First-principles data

Calculations on CsK2AuO2 (No. 62) with r2SCAN yield an electric field gradient (EFG) V_zz at gold nuclei of -58.1 ×10²¹ V/m², a η_Q(Au) of 0.00, a magnitude of the Au quadrupole coupling constant of 769 MHz and a highest ν_NQR(Au) of 384 MHz.

With r2SCAN, we obtain for HfTiNbAu (P4mm) an electric field gradient (EFG) V_zz at gold nuclei of -28.3 ×10²¹ V/m², a η_Q(Au) of 0.00, a magnitude of the Au quadrupole coupling constant of 374 MHz and a highest ν_NQR(Au) of 187 MHz.

Calculations on YPt2Ga3 (No. 191) with r2SCAN yield an electric field gradient (EFG) V_zz at platinum nuclei of -2.53 ×10²¹ V/m² and a η_Q(Pt) of 0.00.

Calculations on Ru4PtGa5 (No. 123) with r2SCAN yield an electric field gradient (EFG) V_zz at platinum nuclei of -12.3 ×10²¹ V/m² and a η_Q(Pt) of 0.00.

With r2SCAN+U, we obtain for Zn2NiIrO6 (P21/c) an electric field gradient (EFG) V_zz at iridium nuclei of 15.5 ×10²¹ V/m², a η_Q(Ir) of 0.34, a magnitude of the Ir quadrupole coupling constant of 306 MHz and a highest ν_NQR(Ir) of 156 MHz.

With r2SCAN, we obtain for TaPt2Zn (No. 123) an electric field gradient (EFG) V_zz at tantalum nuclei of 1.56 ×10²¹ V/m², a magnitude of the Ta quadrupole coupling constant of 120 MHz, a highest ν_NQR(Ta) of 25.7 MHz, an electric field gradient (EFG) V_zz at platinum nuclei of 2.20 ×10²¹ V/m² and a η_Q(Pt) of 0.00.

Calculations on LaTiPt2Cu (No. 119) with r2SCAN yield an electric field gradient (EFG) V_zz at platinum nuclei of -30.8 ×10²¹ V/m².

With r2SCAN, we obtain for AgAuSn2 (No. 160) an electric field gradient (EFG) V_zz at gold nuclei of 6.66 ×10²¹ V/m², a η_Q(Au) of 0.00, a magnitude of the Au quadrupole coupling constant of 88.1 MHz and a highest ν_NQR(Au) of 44.1 MHz.

Calculations on Ag5AuTe6 (No. 12) with r2SCAN+rVV10 yield an electric field gradient (EFG) V_zz at gold nuclei of -6.83 ×10²¹ V/m², a η_Q(Au) of 0.03, a magnitude of the Au quadrupole coupling constant of 90.3 MHz and a highest ν_NQR(Au) of 45.2 MHz.

Calculations on La4IrSb (P21/m) with r2SCAN yield an electric field gradient (EFG) V_zz at iridium nuclei of 19.3 ×10²¹ V/m², a η_Q(Ir) of 0.85, a magnitude of the Ir quadrupole coupling constant of 380 MHz, a highest ν_NQR(Ir) of 212 MHz and a η_Q(Sb) of 0.24.

Calculations on Pd3Pt4Sb (I4/mmm) with r2SCAN yield an electric field gradient (EFG) V_zz at platinum nuclei of -8.57 ×10²¹ V/m² and a η_Q(Pt) of 0.18.

With r2SCAN, we obtain for Ba8PdAg2Au (P2/m) an electric field gradient (EFG) V_zz at gold nuclei of 4.08 ×10²¹ V/m², a η_Q(Au) of 0.54, a magnitude of the Au quadrupole coupling constant of 53.9 MHz and a highest ν_NQR(Au) of 28.2 MHz.

Calculations on LaNiIrSnP (No. 129) with r2SCAN yield an electric field gradient (EFG) V_zz at iridium nuclei of 0.60 ×10²¹ V/m², a η_Q(Ir) of 0.00, a magnitude of the Ir quadrupole coupling constant of 11.8 MHz and a highest ν_NQR(Ir) of 5.90 MHz.

Calculations on ZnAu2I4 (No. 121) with r2SCAN+rVV10 yield an electric field gradient (EFG) V_zz at gold nuclei of -1.23 ×10²¹ V/m², a η_Q(Au) of 0.00, a magnitude of the Au quadrupole coupling constant of 16.2 MHz and a highest ν_NQR(Au) of 8.11 MHz.

With r2SCAN+rVV10, we obtain for Ba3SrNi (No. 9) an electric field gradient (EFG) V_zz at strontium nuclei of -3.11 ×10²¹ V/m², a η_Q(Sr) of 0.20, a magnitude of the Sr quadrupole coupling constant of 22.9 MHz, a highest ν_NQR(Sr) of 3.81 MHz, an electric field gradient (EFG) V_zz at nickel nuclei of -1.80 ×10²¹ V/m² and a η_Q(Ni) of 0.33.

Calculations on Ba8PtAu2Zn (P2/m) with r2SCAN yield an electric field gradient (EFG) V_zz at zinc nuclei of 1.74 ×10²¹ V/m².